Simulation summary

adsorbate-free Si(111) 2×2 reconstruction with adatoms and rest atoms, etch step CHF3(g) → CF2 (on 2 Si) + F (on 1 Si) + H (on 1 Si), with the surface's Si-Si parted (CHF3 breaking its C-F bond), cell area 1.54 nm²
functional: r²SCAN+rVV10
F-C separation at the saddle point (bond broken in the reaction): 1.84 Å
lower bound on the imaginary frequency of the transition state: 356 cm^-1

bare zinc-blende ZnS(110), etch step CHF3(g) → CHF2 (on 1 S) + F (on 1 Zn) (CHF3 breaking its C-F bond), cell area 1.22 nm²
functional: r²SCAN+rVV10
F-C separation at the saddle point (bond broken in the reaction): 2.03 Å
lower bound on the imaginary frequency of the transition state: 448 cm^-1

symmetric-dimer (2×1) reconstruction of bare diamond(100), etch step CHF3(g) → CF2 (near the surface, with no covalent bond to it) + F (on 1 C) + H (on 1 C) (CHF3 breaking its C-F bond), in-plane cell area of 1.01 nm²
functional: r²SCAN+rVV10
remark: other bonds change too; r2SCAN+rVV10's magnetism here may be an artefact
scissile F–C bond length in the transition structure: 1.74 Å
lower bound on the imaginary frequency of the transition state: 780 cm^-1